When interstitial bismuth (Bi$_{\mathrm{i}}$) diffusion in tungsten mononitride [Pm-3m, cubic] is calculated with DFT (r2SCAN) (remark: not checked against measurements), the energy of the true interstitial above the lowest form, where it takes a host atom's site is 2.34 eV.